We ran r2SCANh on Sr3Zr2O7 (I4/mmm, No. 139) and found that its magnetic moment is 0.0 μB/atom.

When ordered In0.75Al0.25As (P-43m, No. 215) is calculated with HSE06, the magnetic moment is 0.0 μB/atom.

We ran HSE06 on AgTa3O8 (Ibam, No. 72) and found that its magnetic moment is 0.0 μB/atom.

When CaAu3Si (P4/nmm) is calculated with r2SCAN, the magnetic moment is 0.0 μB/atom.